First-principles data

tetragonal CsPb2Br5 (space group I4/mcm), Tl replacing Pb by r2SCAN+rVV10, against HSE06's band edges -> dopant acceptor ionisation energy (E_a − E_v) 1.16 eV, depth ΔE of the deepest defect level from the closer of E_c and E_v 1.16 eV
Po2O3(SO4) (space group Pmn21), Bi replacing Po by r2SCAN+rVV10, against HSE06's band edges -> dopant acceptor ionisation energy (E_a − E_v) 0.96 eV, depth ΔE of the deepest defect level from the closer of E_c and E_v 0.96 eV
Cs3Bi2Cl9 (space group R3m), S on Cl's site by r2SCAN+rVV10, against HSE06's band edges -> dopant acceptor ionisation energy (E_a − E_v) 1.75 eV, depth ΔE of the deepest defect level from the closer of E_c and E_v 1.75 eV